Computed values

Within PBEsol+DMFT, NbMoN (space group P4/nmm) (-2% biaxial strain in the (001) plane) is found to have a largest lasting moment of a d shell in the paramagnet of 0.066 μB, a largest instantaneous moment of a d shell of 1.722 μB and a mass enhancement of the quasiparticles of 1.094.

L12 CrPt3 was studied in PBEsol+DMFT, where its largest lasting moment of a d shell in the paramagnet equals 3.533 μB and its largest instantaneous moment of a d shell equals 3.774 μB.

Within PBEsol+DMFT, TiS2 (space group P42/mnm) (at 6 GPa) is found to have a largest lasting moment of a d shell in the paramagnet of 0.000 μB, a largest instantaneous moment of a d shell of 1.472 μB and a mass enhancement of the quasiparticles of 1.083.

Within PBEsol+DMFT, monoclinic Fe2Mn3Ni (space group No. 12) (remark: not the ground state) is found to have a largest lasting moment of a d shell in the paramagnet of 1.040 μB, a largest instantaneous moment of a d shell of 2.286 μB and a mass enhancement of the quasiparticles of 2.086.

Within PBEsol+DMFT, cubic TiHfZn4 (space group No. 216) is found to have a largest lasting moment of a d shell in the paramagnet of 1.065 μB, a largest instantaneous moment of a d shell of 1.946 μB and a mass enhancement of the quasiparticles of 1.648.

monoclinic WVN (space group No. 10) was studied in PBEsol+DMFT, where its largest lasting moment of a d shell in the paramagnet equals 0.186 μB, its largest instantaneous moment of a d shell equals 1.768 μB and its mass enhancement of the quasiparticles equals 1.208.

trigonal Sn3VS7Te (space group No. 156) was studied in PBEsol+DMFT, where its largest lasting moment of a d shell in the paramagnet equals 1.376 μB, its largest instantaneous moment of a d shell equals 2.179 μB and its mass enhancement of the quasiparticles equals 2.492.

tetragonal Zr5NbAu2 (space group No. 115) was studied in PBEsol+DMFT, where its largest lasting moment of a d shell in the paramagnet equals 0.242 μB, its largest instantaneous moment of a d shell equals 1.799 μB and its mass enhancement of the quasiparticles equals 1.050.

MgMnPt2 (space group Pmmm) (at 4.5 GPa) was studied in PBEsol+DMFT, where its largest lasting moment of a d shell in the paramagnet equals 3.908 μB and its largest instantaneous moment of a d shell equals 4.004 μB.

Within PBEsol+DMFT, rhombohedral NiAl4 (space group No. 166) is found to have a largest lasting moment of a d shell in the paramagnet of 0.043 μB, a largest instantaneous moment of a d shell of 0.941 μB and a mass enhancement of the quasiparticles of 1.080.

tetragonal ScZrV2P2 (space group No. 107) was studied in PBEsol+DMFT, where its largest lasting moment of a d shell in the paramagnet equals 0.146 μB, its largest instantaneous moment of a d shell equals 1.812 μB and its mass enhancement of the quasiparticles equals 1.172.

Within PBEsol+DMFT, Fe3Si (space group Fm-3m) (-3.6% uniaxial strain along [110]) is found to have a largest lasting moment of a d shell in the paramagnet of 2.275 μB and a largest instantaneous moment of a d shell of 2.567 μB.

CaLaAuNi (space group Amm2) was studied in PBEsol+DMFT, where its largest lasting moment of a d shell in the paramagnet equals 0.060 μB, its largest instantaneous moment of a d shell equals 0.960 μB and its mass enhancement of the quasiparticles equals 1.104.

antiperovskite tetracobalt nitride (+3% biaxial strain parallel to (111)) was studied in PBEsol+DMFT, where its largest lasting moment of a d shell in the paramagnet equals 1.772 μB, its largest instantaneous moment of a d shell equals 1.938 μB and its mass enhancement of the quasiparticles equals 3.425.

orthorhombic W2Nb (space group No. 63) was studied in PBEsol+DMFT, where its largest lasting moment of a d shell in the paramagnet equals 0.040 μB, its largest instantaneous moment of a d shell equals 1.704 μB and its mass enhancement of the quasiparticles equals 1.026.

tetragonal dititanium monoxide (space group No. 136) (at the lattice parameters of Zr2O) was studied in PBEsol+DMFT, where its largest lasting moment of a d shell in the paramagnet equals 0.293 μB, its largest instantaneous moment of a d shell equals 1.641 μB and its mass enhancement of the quasiparticles equals 1.442.

Within PBEsol+DMFT, orthorhombic Rh2CdLi3 (space group No. 65) is found to have a largest lasting moment of a d shell in the paramagnet of 0.101 μB, a largest instantaneous moment of a d shell of 1.086 μB and a mass enhancement of the quasiparticles of 1.194.

Within PBEsol+DMFT, cubic Ni3In (space group No. 221) is found to have a largest lasting moment of a d shell in the paramagnet of 0.199 μB, a largest instantaneous moment of a d shell of 1.000 μB and a mass enhancement of the quasiparticles of 1.893.

Within PBEsol+DMFT, YScCuNi (space group F-43m) is found to have a largest lasting moment of a d shell in the paramagnet of 0.072 μB, a largest instantaneous moment of a d shell of 1.013 μB and a mass enhancement of the quasiparticles of 1.102.

monoclinic GeCu2O4 (space group No. 15) (+1.2% [100] uniaxial strain) was studied in PBEsol+DMFT, where its largest lasting moment of a d shell in the paramagnet equals 0.861 μB and its largest instantaneous moment of a d shell equals 0.942 μB.

Within PBEsol+DMFT, rhombohedral CrAlCl6 (space group No. 148) is found to have a largest lasting moment of a d shell in the paramagnet of 3.057 μB and a largest instantaneous moment of a d shell of 3.213 μB.

Within PBEsol+DMFT, C15 HfV2 is found to have a largest lasting moment of a d shell in the paramagnet of 0.512 μB, a largest instantaneous moment of a d shell of 1.962 μB and a mass enhancement of the quasiparticles of 1.319.

Within PBEsol+DMFT, half-Heusler TiIrSb (+1.2% [110] uniaxial strain) is found to have a largest lasting moment of a d shell in the paramagnet of 0.000 μB and a largest instantaneous moment of a d shell of 1.566 μB.

tetragonal Fe2SnSi3 (space group No. 107) was studied in PBEsol+DMFT, where its largest lasting moment of a d shell in the paramagnet equals 0.361 μB, its largest instantaneous moment of a d shell equals 1.657 μB and its mass enhancement of the quasiparticles equals 1.488.

CuNiSb (space group P4/nmm) (on the lattice of RhNiSb) was studied in PBEsol+DMFT, where its largest lasting moment of a d shell in the paramagnet equals 0.107 μB, its largest instantaneous moment of a d shell equals 0.960 μB and its mass enhancement of the quasiparticles equals 1.301.

Within PBEsol+DMFT, TiAl2 (space group Cmmm) (-1% biaxial strain in the (100) plane) is found to have a largest lasting moment of a d shell in the paramagnet of 0.135 μB, a largest instantaneous moment of a d shell of 1.650 μB and a mass enhancement of the quasiparticles of 1.156.

tetragonal SrIrPdGa2 (space group No. 119) was studied in PBEsol+DMFT, where its largest lasting moment of a d shell in the paramagnet equals 0.000 μB, its largest instantaneous moment of a d shell equals 0.722 μB and its mass enhancement of the quasiparticles equals 1.003.

Within PBEsol+DMFT, orthorhombic CoPt (space group No. 51) is found to have a largest lasting moment of a d shell in the paramagnet of 1.250 μB, a largest instantaneous moment of a d shell of 1.792 μB and a mass enhancement of the quasiparticles of 2.659.

Within PBEsol+DMFT, tetragonal TiCu3Al2 (space group No. 123) is found to have a largest lasting moment of a d shell in the paramagnet of 0.456 μB, a largest instantaneous moment of a d shell of 1.698 μB and a mass enhancement of the quasiparticles of 1.396.

Within PBEsol+DMFT, monoclinic NiCuAg3 (space group No. 8) (pressure: 4 GPa) is found to have a largest lasting moment of a d shell in the paramagnet of 0.297 μB, a largest instantaneous moment of a d shell of 0.977 μB and a mass enhancement of the quasiparticles of 1.754.

orthorhombic distrontium copper trioxide (space group No. 71) (+2% equibiaxial strain in (010), other strain components zero) was studied in PBEsol+DMFT, where its largest lasting moment of a d shell in the paramagnet equals 0.157 μB, its largest instantaneous moment of a d shell equals 0.762 μB and its mass enhancement of the quasiparticles equals 1.668.

Within PBEsol+DMFT, cubic BaFeO3 (space group No. 221) (+2.4% equibiaxial strain in (111), other strain components zero) is found to have a largest lasting moment of a d shell in the paramagnet of 3.877 μB and a largest instantaneous moment of a d shell of 4.024 μB.